First-principles data

When Al on Si's site next to interstitial H in alpha-quartz SiO2 (P3221) (charge -1, spin 1/2, about C1 symmetry, nucleus: O with 2 Si at 1.60 to 1.63 Å, 2.41 Å from the atom with the most spin) is calculated with r2SCAN on HSE06 geometries (remark: this charge is never the stable one), the e²qQ/h for ¹⁷O is -5.22 MHz and the spin-up minus spin-down electron count in the atom's Voronoi cell is 0.023 electrons. When molybdenum substituting for hafnium (Mo_{Hf}) in monoclinic hafnium(IV) oxide (charge +1, spin 1/2, about C1 symmetry, nucleus: O with 1 Mo at 1.89 Å and 2 Hf at 2.16 to 2.20 Å, 1.89 Å from the atom with the most spin) is calculated with r2SCAN on HSE06 geometries, the e²qQ/h for ¹⁷O is 3.06 MHz and the spin-up minus spin-down electron count in the atom's Voronoi cell is 0.025 electrons. We ran r2SCAN on HSE06 geometries on the fluorine-hydrogen pair (F_{O}–H_{i}) in α-aluminum(III) oxide (R-3c, rhombohedral) (charge +1, spin 1/2, about C1 symmetry, nucleus: O with 4 Al at 1.84 to 1.99 Å and 1 H at 2.04 Å, 2.04 Å from the atom with the most spin) (remark: this charge is never the stable one) and found that its e²qQ/h for ¹⁷O is 2.02 MHz and its spin-up minus spin-down electron count in the atom's Voronoi cell is 0.053 electrons.